Q: What does optPBE-vdW give for Ir2Cu2SO5 (Cm) (remark: doubtful: it includes the strain energy of another functional's geometry)?
A: The formation energy is -0.65 eV/atom.

Task: estimate the PBEsol result for a neutral vacancy on the Al sublattice (site 1 of 5) in Ba2ZnAl7 (P-4m2, no. 115) (40-atom host supercell, chemical potentials taken from the elemental phases).
Answer: formation energy 1.39 eV

Q: What does r²SCAN give for AuGa (110) (Pnma, no. 62) (t_film = 7.8 Å) (remark: doubtful)?
A: The density of states within about 0.2 eV of the Fermi level is 0.286 states/eV per atom.

Task: estimate the PBEsol result for AgAs2 (001) (P2_1/c, no. 14) (t_film = 7.7 Å).
Answer: surface energy 0.81 J/m2

Q: What does HSE06 give for the (100) surface of CsCuF3 (P4/mbm) (6.4 Å film)?
A: The calculated band gap is 3.85 eV.

Task: estimate the r²SCAN result for a Sb atom occupying a Bi lattice site in Ti6PdBi (Pm-3, no. 200) (1-in-4 replacement).
Answer: substitution energy -1.15 eV

Q: What does HSE06 give for Sr2Ga2Ge (001) (C2/m, no. 12) (t_film = 10.5 Å)?
A: The work function is 2.69 eV.

Q: What does PET-MAD-S 1.6 (machine-learned potential) give for Zn7Al (I4/mmm, no. 139)?
A: The bulk modulus is 72 GPa.

Q: What does PBEsol+DMFT give for Ti2CrCo (110) (Fm-3m, no. 225) (t_film = 6.3 Å)?
A: The largest lasting moment of a d shell in the paramagnet is 2.854 μB and the largest instantaneous moment of a d shell is 3.276 μB.

Q: What does r²SCAN give for Ir substituting for Ge in MnCoGe (P63/mmc) (1 in 12) (remark: doubtful: it includes the strain energy of another functional's geometry)?
A: The substitution energy is 1.60 eV.

Q: What does PBEsol+DMFT give for the (001) surface of Y5NiSe4 (I4/m) (11.4 Å film)?
A: The largest lasting moment of a d shell in the paramagnet is 0.041 μB, the largest instantaneous moment of a d shell is 1.043 μB and the mass enhancement of the quasiparticles is 1.015.

Q: What does MEAM (force field) give for Fe8Pt (I4/mmm) (remark: without LO-TO splitting)?
A: The highest zone-center phonon is 283 cm-1.

Q: What does r²SCAN give for CoCuInBi (Pmn2_1, no. 31)?
A: The density of states within about 0.4 eV of the Fermi level is 0.609 states/eV per atom, the shear modulus (Hill average) is 39.79 GPa, the Young's modulus (Hill average) is 105.4 GPa, the Poisson's ratio (Hill average) is 0.324, the longitudinal speed of sound in a polycrystal is 3.823 km/s and the transverse speed of sound in a polycrystal is 1.951 km/s.

Task: estimate the r²SCAN result for a neutral Se vacancy (site 4 of 5) in Cd8Se5Te3 (P3m1) (48-atom cell).
Answer: mean outward shift of the defect site's first shell of neighbours -0.418 Å and largest shift of a host atom 0.912 Å

Task: estimate the rMS-RPBEl result for neutral interstitial H in ScRhIn5 (P4/mmm, no. 123) (28-atom host supercell, chemical potentials taken from the elemental phases) (remark: doubtful: it includes the strain energy of another functional's geometry).
Answer: formation energy 0.75 eV

Task: estimate the PBEsol result for TiPd4Ni3Ge4 (P-42m, no. 111).
Answer: elastic constant C13 147.8 GPa, elastic constant C33 256.7 GPa, elastic constant C44 11.87 GPa, largest spin moment on one atom 0.104 μB, Poisson's ratio (Hill average) 0.461 and longitudinal speed of sound in a polycrystal 4.461 km/s

Q: What does HSE06 give for a neutral vacancy on the Ru sublattice (site 1 of 3) in Ta5NbW3Ru3 (Pm, no. 6) (supercell size: 24 atoms) (remark: doubtful: the average over energy may be far from the value at the Fermi level itself, and can even change the other way)?
A: The density of states within about 0.4 eV of the Fermi level is 0.320 states/eV per atom.

Q: What does r²SCAN give for a neutral As interstitial in La2Pd4GeAs3 (P-4m2, no. 115) (supercell size: 30 atoms)?
A: The largest shift of a host atom is 0.500 Å.

Q: What does r²SCAN give for S substituting for P in In3P2O8 (I-43d) (1 in 8)?
A: The calculated widest gap near the Fermi level is 3.494 eV and the calculated gap between filled and empty levels is 0.000 eV.

Q: What does r2SCAN+SOC give for a neutral H interstitial in W3MoC2 (P2/m) (36-atom cell, from the pure elements)?
A: The formation energy is 0.55 eV.

Q: What does PET-OMAD-S (machine-learned potential) give for a neutral Cs vacancy in Cs2NbBr2I4 (I4/mmm) (36-atom cell, from the pure elements)?
A: The formation energy is 2.79 eV.

Q: What does r2SCAN+D3(BJ)-ATM give for CaIr2O6 (10-11) (P-31m, no. 162) (t_film = 13.2 Å) (remark: doubtful)?
A: The surface energy is 0.99 J/m2.

Q: What does HSE06 give for Al2Se2Te (I41md)?
A: The calculated widest gap near the Fermi level is 3.317 eV and the calculated gap between filled and empty levels is 3.317 eV.

Q: What does r2SCAN+D3(BJ) give for GeSiCSn (010) (Pmm2, no. 25) (t_film = 16.9 Å)?
A: The work function is 4.59 eV.